Calculated properties

At the LAK on r2SCAN geometries level, a Ga atom (bonded to 5 O at 1.86 to 2.01 Å) in amorphous indium-gallium oxide (3:1 In:Ga) (sample 5, generated by quenching, no defect introduced) (remark: such values missed their lab check; a learned potential made the glass) shows a ⁷¹Ga QCC (C_Q) of 8.0 MHz.

At the HSE06 level, the boron vacancy in hexagonal BN (at the measured lattice, charge 0, spin 1/2, about C2v symmetry, nucleus: N with 2 B at 1.40 to 1.41 Å, with the most spin, mean of 2 alike) (remark: may be spin-contaminated) shows a smallest-magnitude principal value of the ¹⁴N hyperfine tensor of 29.8 MHz, a nitrogen-14 hyperfine interaction tensor eigenvalue with the middle absolute value of 33.8 MHz, a largest-magnitude principal value of the ¹⁴N hyperfine tensor of 149 MHz and a core polarisation term of the ¹⁴N isotropic HFCC of -39.1 MHz.

At the r2SCAN+rVV10 level, wurtzite GaN doped with 16.7% In on the cation sites (ε = -3% (biaxial), (0001) film, Ga$_{40}$In$_8$N$_{48}$ SQS supercell, collective wurtzite-to-wurtzite inversion via the layered-hexagonal geometry) shows a transition-state volume per cation of 25.34 Å³, a (c/a)_TS of 1.892 and a calculated electronic band gap (at the transition state) of 1.50 eV.

At the HSE06 level, In on Mg's site in MgZnO2 [Pmc21] (an ordered alloy) (remark: a lower state may be missing; a further charge may be stable; this method missed its lab check) shows a maximum stable charge state of 1 e and a minimum stable charge q$_{min}$ of 0.00 e.

At the r2SCAN on r2SCAN+rVV10 geometries level, an F atom (bonded to In of the surface; accepting 2 H bonds from O) of reacted HF (split into F (on In) and H (on O)) on hydroxylated bixbyite In$_2$O$_3$(111) surface with 3.4 bridging OH groups per nm² (at a coverage of 0.56/nm²) (remark: other products may be lower) shows a ground-state QTAIM charge of F of -0.79 e, a Bader charge on F in the core-hole state, including the charge of the hole of -0.01 e and an increase in the adsorbate's Bader electron population with the core hole (an overestimate of the charge transfer) of 0.23.

According to transition-state theory on PBEsol, a single In adatom at a B step (with a triangular microfacet) of Pd(111) (remark: the same calculation in r2SCAN+rVV10 missed its lab check on barriers; the program warned about an electronic state) has a jump rate per path over the step edge to the lower terrace at 25 °C of 160000 s⁻¹, a jump rate per path over the step edge to the lower terrace at 100 °C of 4e+06 s⁻¹, a jump rate per path over the step edge to the lower terrace at 250 °C of 1.6e+08 s⁻¹ and a jump rate per path over the step edge to the lower terrace at 400 °C of 1.2e+09 s⁻¹.

According to r2SCAN on HSE06 geometries, a pair made of a lithium interstitial and a magnesium atom occupying a silicon lattice site in low quartz (SiO$_2$) (charge 0, spin 1/2, about C1 symmetry, nucleus: Si with 4 O at 1.60 to 1.63 Å, 3.32 Å from the atom with the most spin) has an atomic spin population (Voronoi partitioning) of 0.000 electrons.

According to rev-vdW-DF2, the band of the symmetric C-H stretch of CH2 bonded to C and Zn (one mode per cell) at the reacting site before the step ZnEt* → Zn* + Et* (earlier: ZnEt2 dissociates at its bond to Et) on bare iridium (111) substrate (lateral cell size 1.0 nm²) (remark: such values missed their lab check in r2SCAN+rVV10) has a ν̃_harm of 2941 cm-1.

According to ωB97X-D3(BJ), the reactant complex of the gas-phase protolysis Ir(acac)(cod) + HN(CH3)2 → Ir(N(CH3)2)(cod) + Hacac (singlet; Hacac: acetylacetone (enol), acac: acetylacetonate, cod: 1,5-cyclooctadiene) has a r_H–O (bond formed during the reaction) of 2.53 Å and a hydrogen-oxygen bond order from Mayer analysis for the bond that the reaction forms of 0.00.

At the r²SCAN level, Al-doped antipolar orthorhombic Pbca Hf$_{0.75}$Zr$_{0.25}$O$_2$ with 12.5% Al on the cation sites and 3.12% charge-compensating O vacancies on the O sites (fully relaxed, single Hf$_{21}$Zr$_7$Al$_4$O$_{62}$ SQS) (remark: not checked against measurements) shows a total energy relative to the ferroelectric orthorhombic phase (Pca21) of 7.0 meV per formula unit.

At the PBEsol on HSE06 geometries level, an O vacancy (charge 0; 5.2 Å into the amorphous In3GaZn2O8 from the interface; nearest its centre are Zn at 1.5 Å, Zn at 1.8 Å and In at 2.0 Å) in a stack of all-amorphous Al$_2$O$_3$-on-In$_3$GaZn$_2$O$_8$ stack (remark: atoms' shifts narrowly missed their lab check; one small model of the interface) shows an initial-state shift in the 1s binding energy of one oxygen atom caused by the defect centered 2.9 Å away of 0.04 eV, an initial-state shift in the 1s binding energy of one oxygen atom caused by the defect centered 3.0 Å away of 0.14 eV, a defect-induced O 1s core-level binding energy shift (initial-state approximation, mean of 2 atoms at 3.1 Å from the defect centre, lower-valued of 2 groups there) of -0.08 eV, a change in O 1s binding energy on introducing the defect (initial-state model, single atom, higher in value of 2 kinds of site 3.1 Å from the defect centre) of -0.01 eV, an initial-state shift in the 2p binding energy of one zinc atom caused by the defect centered 3.2 Å away of 0.07 eV and an initial-state shift in the 1s binding energy of one oxygen atom caused by the defect centered 3.2 Å away of -0.06 eV.

At the r²SCAN level, an O atom (bonded to 3 Ga; 3.46 Å from the defect) at an O vacancy holding one H (charge -1; as H on metal; the missing O was bonded to 1 In and 2 Ga; nearest metals Ga at 2.0 Å, Ga at 2.2 Å, In at 2.3 Å, In at 2.8 Å and In at 3.5 Å) in amorphous indium-gallium oxide (1:1 In:Ga) (remark: not checked against measurements; a learned potential made the glass; metals trap two of the electrons, and in HSE06 such forms are almost never as stable as charge +1; includes a lasting rearrangement of the glass; without the cell's charged background, about 0.2 eV higher per unit of positive charge; with the core hole its sign may differ) shows an O 1s XPS binding energy shift (initial-state approximation) referenced to the mean of all O sites in the defect-free film of -0.55 eV and an O 1s binding energy shift in the initial-state approximation, relative to the same atom without the defect of -0.06 eV.

At the optB88-vdW on rev-vdW-DF2 geometries level, an ordered monolayer of the carboxylic acid C13H10O2 (R-COOH → RCOO* + ½ H2, R = biphenyl-4-yl) on bare NiAl(110) surface (remark: not checked against measurements; a small difference, which magnifies errors) shows an energy change per molecule added on taking the packing density from 3.46 to 4.33 per nm² (negative if energy is released) of -3.3 eV.

At the rev-vdW-DF2 level, an ordered monolayer of the phosphonic acid C7H9O3P (R-PO(OH)2 → RPO3H* + H*, R = benzyl, H* on a surface anion) on pristine α-Al$_2$O$_3$(0001) (areal density 2.56 nm⁻², 1-molecule supercell) (remark: protons moved, so the layer isn't quite the equation's product; includes a rearrangement of the surface) shows a mean molecule–substrate bond count of 3 per molecule and an average O–Al bond length (molecule–surface) of 1.82 Å.

At the r²SCAN level, interstitial O in amorphous InGaZnO4 of low density (5.24 g/cm³) (at a site where it rests at charge 0 as a peroxide ion, with O bonded to Ga at 1.89 Å, Zn at 2.11 Å, and O bonded to Ga at 1.93 Å, Zn at 2.18 Å) (remark: a learned potential made the glass; not checked against measurements, and a related check on crystals missed; a single hole may be bound too weakly; one site in one model; includes a lasting rearrangement of the glass; a lower form of another sort isn't counted; the holes would rather be in the valence band) shows a (−/2−) CTL above the VBM of -0.25 eV.

According to HSE06 on r2SCAN+rVV10 geometries, wurtzite GaN doped with 8.33% In on the cation sites (ε = -3% (biaxial), (0001) film, Ga$_{44}$In$_4$N$_{48}$ SQS supercell, collective wurtzite-to-wurtzite inversion via the layered-hexagonal geometry) (remark: not checked against measurements) has a switching barrier E$_b$ of 665.6 meV per formula unit.

At the PBEsol ΔSCF on r2SCAN+rVV10 geometries level, an F atom (bonded to C; one of 3 alike) of intact adsorbed CF4 on fluorinated (001)-oriented m-HfO$_2$ slab with 7.6 bridge-bonded F atoms per nm² (at a coverage of 0.95/nm²) (remark: its lab check passed, but had no case like this; one of several forms of this termination; the surface is metastable, as it has a lower form) shows a binding energy E$_b$ of the fluorine 1s level with respect to the vacuum level of the surface without adsorbates (calibrated to one measured line) of 695.00 eV.

At the PBEsol with a finer k-mesh on r2SCAN+rVV10 geometries level, an MFM capacitor at V = 0 (film: Pca21 HfO$_2$ (001), both electrodes: W (110)) (8 cation planes thick, bcc W strained to fit the film, abrupt single-domain model, polarization counted from cubic fluorite, with 1/2 O added for each outermost cation at its top interface, polarized away from the top interface) (remark: the same calculation in HSE06 missed its lab check) shows an E$_C$ − E$_F$ at the interface that the polarisation points away from of 1.70 eV, a φ$_{Bn}$ at the interface where P points from the film into the electrode of 2.04 eV, a p-type Schottky barrier with polarisation pointing away from the interface of 2.70 eV and a hole Schottky barrier height with polarization pointing toward the interface of 2.35 eV.

At the r²SCAN level, ZnSe (F-43m) with Cu replacing 3.12% of the Zn atoms (6.9×10²⁰ cm⁻³) (periodic dopants in the neutral charge state, lattice vectors of the r2SCAN-relaxed undoped host, spin-orbit effects omitted) (remark: not checked against measurements; its carriers are neither clearly free nor bound; the valence band edge is ill-defined) shows a ΔE on doping, lowest split VBM level (minority spin) of -0.315 eV, a minority-spin spectral weight of the lowest level of the split valence band edge of 30 %, a doping-induced energy shift of the second-lowest VBM sublevel, minority spin of 0.244 eV and a minority-spin spectral weight of the second-lowest VBM sublevel of 69 %.

According to r2SCAN on HSE06 geometries, a pair made of an yttrium atom occupying a zirconium lattice site and an yttrium atom occupying a zirconium lattice site in ZrSiO$_4$ [I4$_1$/amd] (net charge -1, electron spin 1/2, roughly Cs local symmetry) has a total spin population on the O atoms of 1.04 electrons, a total spin population on the Si atoms of -0.02 electrons, a total spin population on the Y atoms of -0.01 electrons and a total spin population on the Zr atoms of -0.01 electrons.

At the harmonic transition-state theory on rev-vdW-DF2 level, the reaction Ru(cymene)(chd)* → Ru(chd)* + cymene* on Ru(10-15) (chd: 1,3-cyclohexadiene, cymene: p-cymene) (remark: this method missed its lab check on barriers; the barrier may be too low, as DFT didn't follow the whole path) shows a log10 k$_b$ (s⁻¹ per site, unit coverages) at 300 °C of 2.2.

According to r2SCAN on HSE06 geometries, a niobium atom occupying a magnesium lattice site in MgO (charge +1, spin 1, about D4h symmetry, nucleus: O with 6 Mg at 2.07 to 2.11 Å, 4.71 Å from the atom with the most spin, mean of 8 alike) (remark: in a test radical the isotropic part was over 25% off the all-electron value) has an a$_{iso}$(¹⁷O) of -0.42 MHz and an A$_{dip}$(¹⁷O) (A∥ = A$_{iso}$ + 2A_dip) of -0.15 MHz.

At the r²SCAN level, an O atom (bonded to 2 In and 2 Ga; 3.87 Å from the defect) at an O vacancy holding one H (charge -1; as H on metal; the missing O was bonded to 4 In; nearest metals In at 2.1 Å, In at 2.2 Å, In at 2.3 Å, In at 2.4 Å and Ga at 2.7 Å) in amorphous indium-gallium oxide (2:1 In:Ga) (remark: not checked against measurements; a learned potential made the glass; it may ionize in a larger cell; metals trap two of the electrons, and in HSE06 such forms are almost never as stable as charge +1; without the cell's charged background, about 0.2 eV higher per unit of positive charge; with the core hole its sign may differ) shows an O 1s XPS binding energy shift (initial-state approximation) referenced to the mean of all O sites in the defect-free film of 0.17 eV and an O 1s binding energy shift in the initial-state approximation, relative to the same atom without the defect of 0.01 eV.

At the collision-limit rate theory on PW6B95-D3(BJ)//ωB97X-D3(BJ) level, the gas-phase protolysis GaF3 + CH3CH(CH3)OH → Ga(CH3CH(CH3)O)F2 + HF (remark: the same calculation in ωB97M-V missed its lab check on rates; no saddle was found, and the real rate may be far lower; the pair may be trapped as a complex) shows a log10 k$_∞$ at 100 °C (upper limit, k$_∞$ in cm³ molecule⁻¹ s⁻¹) of -12.2, a log10 k$_∞$ at 200 °C (upper limit, k$_∞$ in cm³ molecule⁻¹ s⁻¹) of -11.9, a log10 k$_∞$ at 300 °C (upper limit, k$_∞$ in cm³ molecule⁻¹ s⁻¹) of -11.7 and a log10 k$_∞$ at 400 °C (upper limit, k$_∞$ in cm³ molecule⁻¹ s⁻¹) of -11.6.

According to ωB97X-D3(BJ), gaseous CoCp(C4H6)⁻ (doublet, rearranged, anion of: (butadiene)(cyclopentadienyl)cobalt) (remark: a ground state's spin is unsure) has a Hirshfeld charge on Co of 0.03 e and a Hirshfeld spin density on Co of 1.16.

According to ωB97X-D3(BJ), the transition state of the gas-phase protolysis InCp + N2H4 → In(NH2NH) + CpH (singlet path) has a bond-breaking In···C distance of 2.92 Å, a MBO(In–C) for the breaking bond of 0.39, a bond-breaking H···N distance of 1.50 Å, a MBO(H–N) for the breaking bond of 0.27, a forming In–N bond length of 2.20 Å and a BO_Mayer(In–N) of the forming bond of 0.62.

According to DD-PBE0 on HSE06 geometries, a silver atom occupying a titanium lattice site in antiferrodistortive SrTiO$_3$ (charge -2, spin 1/2, about Ci symmetry, nucleus: Ti with 6 O at 1.80 to 2.02 Å, 3.89 Å from the atom with the most spin, mean of 2 alike) (remark: some of the distortion may be the host's own) has an atomic spin population (Voronoi partitioning) of 0.012 electrons.

At the LDA level, layered hexagonal (held flat) ZnS with Cd on 8.33% of the cation sites (stress-free, one quasi-random Zn44Cd4S48 cell) (remark: not checked against measurements) shows an energy relative to the wurtzite phase of 346.6 meV per formula unit.

At the HSE06 on r2SCAN+rVV10 geometries level, zb-Zn$_{0.67}$Mg$_{0.33}$O:La with La on 8.33% of cation sites and compensating cation vacancies on 4.17% (fully relaxed, single Zn$_{26}$Mg$_{16}$La$_4$O$_{48}$ SQS) (remark: not checked against measurements) shows a valence band offset relative to the wurtzite phase (anion-aligned) of -0.08 eV and a conduction-band offset relative to the wurtzite phase, aligned at the anions of -0.06 eV.

According to LAK on r2SCAN geometries, a Ga atom (bonded to 5 O at 1.88 to 1.97 Å) in amorphous Ga-Zn oxide (Ga:Zn = 1:1) (defect-free, quenched sample 8) (remark: such values missed their lab check; a learned potential made the glass) has a ⁷¹Ga QCC (C_Q) of 14.2 MHz.

At the ωB97X-D3(BJ) level, the product complex (PC) for MoH(O)$_2$Cl + H$_2$ → MoH$_2$(O)$_2$ + HCl (protolysis, gas phase) (2S+1 = 1) shows a r_H–Cl (bond formed during the reaction) of 1.29 Å and a hydrogen-chlorine bond order from Mayer analysis for the bond that the reaction forms of 0.95.

According to PBEsol on HSE06 geometries, a pair made of a scandium atom occupying a silicon lattice site and a magnesium atom occupying a silicon lattice site in 4H-SiC (4H polytype, charge 0, spin 3/2, on the hexagonal site of Si and the quasi-cubic site of Si, about Cs symmetry, nucleus: Sc with 4 C at 2.10 to 2.15 Å, part of the defect, 2.1 Å from the atom with the most spin) (remark: not checked against measurements; the ground state is unsure) has a C$_Q$(⁴⁵Sc) of 8.53 MHz.